Computed values

rutile O2Ti in P42/mnm, Al(Ti), total magnetic moment 1 μB for q = 0 and 0 μB for q = -1 / HSE06 (remark: depends on the cell's size; such energies were too low in their lab check) / photon energy of vertical emission on electron capture at charge 0, if radiative 1.60 eV
m-HfO2, La(Hf)–Zr(Hf) complex, total magnetic moment 3 μB for q = +2 and 2 μB for q = +1 / HSE06 (remark: such energies were too low in their lab check) / photon energy of vertical emission on electron capture at charge +2, if radiative 4.23 eV
β-N4Si3, Al(Si)–Vac(N) complex, N site with 3 Si ligands, mean bond length 1.73 Å, net spin moment 0 μB when the charge is +2 and 1 μB when it is +1 / DD-r2SCAN (remark: one charge is never the lowest (negative U); such values missed their lab check) / photon energy of vertical emission on electron capture at charge +2, if radiative 2.82 eV / vertical excitation energy from the defect level to the CBM, initial charge state +1 6.90 eV / vertical excitation energy from the VBM to the defect level, initial charge state +2 4.13 eV
A-type La2O3, N(O), total magnetic moment 1 μB for q = +2 and 0 μB for q = +1 / HSE06 (remark: one charge is never the lowest (negative U); the host also self-traps holes; such energies were too low in their lab check) / photon energy of vertical emission on hole capture at charge +1, if radiative 0.78 eV / vertical excitation energy from the VBM to the defect level, initial charge state +2 3.31 eV
antiferrodistortive O3SrTi, Re(Ti), total magnetic moment 0 μB for q = +3 and 1 μB for q = +2 / HSE06 (remark: depends on the cell's size; may include a distortion of the host itself; such energies were too low in their lab check) / photon energy of vertical emission on electron capture at charge +3, if radiative 0.33 eV / vertical excitation energy from the defect level to the CBM, initial charge state +2 2.23 eV / photon energy of vertical emission on hole capture at charge +2, if radiative 1.13 eV / vertical excitation energy from the VBM to the defect level, initial charge state +3 3.02 eV
TeZn, Ge(Zn), total magnetic moment 1 μB for q = +1 and 0 μB for q = 0 / HISS (remark: such values missed their lab check) / photon energy of vertical emission on electron capture at charge +1, if radiative 1.33 eV / vertical excitation energy from the defect level to the CBM, initial charge state 0 1.91 eV / photon energy of vertical emission on hole capture at charge 0, if radiative 0.72 eV / vertical excitation energy from the VBM to the defect level, initial charge state +1 1.30 eV
monoclinic O2Zr in P21/c, Pd(Zr), total magnetic moment 1 μB for q = +1 and 0 μB for q = 0 / HISS (remark: the same atoms are lower as another defect; such values missed their lab check) / photon energy of vertical emission on electron capture at charge +1, if radiative 3.81 eV
wurtzite GaN in P63mc, interstitial H next to interstitial N, net spin 1 μB at charge +1 and 0 μB at charge 0 / HISS (remark: such values missed their lab check) / photon energy of vertical emission on electron capture at charge +1, if radiative 1.09 eV / vertical excitation energy from the defect level to the CBM, initial charge state 0 2.93 eV / photon energy of vertical emission on hole capture at charge 0, if radiative 1.13 eV / vertical excitation energy from the VBM to the defect level, initial charge state +1 2.97 eV
Si, Au(Si)–Li(i) complex, total magnetic moment 2 μB for q = 0 and 1 μB for q = -1 / HISS (remark: the spin is unsure; such values missed their lab check) / photon energy of vertical emission on electron capture at charge 0, if radiative 0.39 eV / vertical excitation energy from the defect level to the CBM, initial charge state -1 0.63 eV / photon energy of vertical emission on hole capture at charge -1, if radiative 0.79 eV / vertical excitation energy from the VBM to the defect level, initial charge state 0 1.03 eV
corundum (Al2O3), Te(O), total magnetic moment 0 μB for q = +6 and 1 μB for q = +5 / HSE06 (remark: it has rearranged away from the named sites; the same atoms are lower as another defect; an unsure charge correction; such energies were too low in their lab check) / photon energy of vertical emission on electron capture at charge +6, if radiative 4.67 eV / vertical excitation energy from the VBM to the defect level, initial charge state +6 3.44 eV
2H-S2W, C(S), total magnetic moment 0 μB for q = 0 and 1 μB for q = -1 / r²SCAN (remark: such energies were too low in their lab check) / photon energy of vertical emission on electron capture at charge 0, if radiative 0.68 eV / vertical excitation energy from the defect level to the CBM, initial charge state -1 0.80 eV / photon energy of vertical emission on hole capture at charge -1, if radiative 0.28 eV / vertical excitation energy from the VBM to the defect level, initial charge state 0 0.41 eV
AlN, Pd(Al), total magnetic moment 1 μB for q = +2 and 2 μB for q = +1 / DD-r2SCAN (remark: such values missed their lab check) / photon energy of vertical emission on electron capture at charge +2, if radiative 5.47 eV / vertical excitation energy from the VBM to the defect level, initial charge state +2 1.18 eV